First-principles data

TaNbO5 (P2/m, #10), As_O (site 5 of 6), 10% As-doped by r2SCAN (remark: doubtful) → lattice constant a 5.574 Å, relative variation of the volume per atom 2.649 %